Computed values

| Compound | Space group | Theory | L* value | CIE 1976 a* coordinate | CIELAB b* (+ yellow, − blue) | CIELAB chroma C* |
|---|---|---|---|---|---|---|
| CaAg2Rb3Cl9 | P-3m1 | r2SCAN+rVV10 | 32 | -10 | 35 | 36 |
| Zn5RhZr6 | Immm | r2SCAN | 79 | -1 | 4 | 4 |
| Sn3CuPt4Ca2 | P-4m2 | r2SCAN | 80 | 1 | 12 | 12 |
| CuNi3 | Imm2 | r2SCAN | 85 | 0.00 | 5 | 5 |
| Ru3HoB2 | P6/mmm | r2SCAN | 74 | 10 | 3 | 11 |
| IrSrBaSi | R3m | r2SCAN+rVV10 | 74 | -4 | 5 | 6 |
| Ag4SbTe4 | C2/m | r2SCAN+rVV10 | 76 | -3 | -6 | 7 |
| Ir2Pt | I4/mmm | r2SCAN | 89 | 1 | 0.00 | 1 |
| TaMo2B4 | Immm | r2SCAN | 84 | 1 | 11 | 11 |
| ZnGa12Al6 | R-3 | r2SCAN | 92 | 0.00 | 2 | 2 |
| ZnTiZrHf | P4mm | r2SCAN | 79 | 5 | 10 | 11 |
| La6Ga5Al | Immm | r2SCAN | 83 | -5 | -1 | 5 |
| Ru7Zr4P6 | Im-3m | r2SCAN | 76 | -2 | -3 | 3 |
| Al14ZnAg | Amm2 | r2SCAN | 96 | 0.00 | 0.00 | 1 |
| Ga4Ir5Ru | P4/mmm | r2SCAN | 80 | 2 | 7 | 7 |
| Ta5MgC6 | C2/m | r2SCAN | 68 | 2 | 5 | 5 |